Calculated properties

Calculations on Rb(H2)(SeH) (Pmc2_1, orthorhombic) with r2SCAN+rVV10 yield a computed direct gap E_g^dir of 3.85 eV.